DFT results

When ZnLaGeBr (R-3m) is calculated with r²SCAN+rVV10 shifted to the HSE06 gap, the long-wavelength index of refraction is 3.42, the electronic part of the relative permittivity (ε_el) is 11.7, the optical constant n at 589 nm is 3.96, the double refraction at long wavelengths is 0.138, the birefringence at a wavelength of 589 nm is 0.770 and the energy at which direct absorption first reaches 1 per micrometre is 1.32 eV.